## HfAgGa (P-6m2)
PBEsol+SOC results
DOS within ~0.2 eV of EF: 0.559 states/eV per atom
⟨vF⟩: 4.548 10⁵ m/s

## tantalum titanium silicide TaTiSi (Fmmm), in the unit cell of HfTiSi
SOGGA results
DOS within ~0.2 eV of EF: 0.713 states/eV per atom

## ordered Hf₀.₅Zr₀.₅Ni₂Al (P-6m2)
SG4 results
DOS within ~0.2 eV of EF: 0.669 states/eV per atom

## yttrium rhodium nickel boride YRh₂NiB (P4/mmm)
WC results
DOS within ~0.2 eV of EF: 0.065 states/eV per atom

## Ba2Zn2SiAl (P-6m2), on the lattice of Ba2Zn2SiSn
mBEEF results
DOS within ~0.2 eV of EF: 0.537 states/eV per atom

## Nb2S (P4/nmm), +2% uniaxial strain along [110]
HSE06+D3(BJ) results
DOS within ~0.2 eV of EF: 0.473 states/eV per atom
strain energy per atom: 7.103 meV atom⁻¹
uniaxial stress σ (positive in tension): 6.884 GPa

## Ca₂Cu₂In intermetallic (Immm)
r2SCAN+SOC results
DOS within ~0.2 eV of EF: 0.394 states/eV per atom

## L12 Ni3Ge (Pm-3m), -4.5% biaxial strain in the (111) plane, other dimensions held
HSE06 results
remark: doubtful: the average over energy may be far from the value at the Fermi level itself, and can even change the other way
DOS within ~0.2 eV of EF: 0.314 states/eV per atom

## Fe₂Ni intermetallic (Cmmm)
WC results
DOS within ~0.2 eV of EF: 0.961 states/eV per atom
DOS spin polarization near EF: -40.19 %
largest single-site spin moment (m_max): 2.459 μB

## Ca₂Rh₃Cu intermetallic (R-3m)
optB88-vdW results
DOS within ~0.2 eV of EF: 0.964 states/eV per atom

## Bi₂O₂Te (I4/mmm)
LDA (VWN) results
DOS within ~0.2 eV of EF: 0.068 states/eV per atom

## Ca2HfTiSb4 (P2/m)
PBEsol results
DOS within ~0.2 eV of EF: 0.298 states/eV per atom
VRH shear modulus G: 29.99 GPa
isotropic Young's modulus in the Voigt–Reuss–Hill (VRH) scheme: 77.22 GPa
polycrystalline Poisson's ratio ν (Hill average): 0.287
aggregate compressional wave velocity VP: 3.991 km/s
polycrystalline shear wave velocity: 2.181 km/s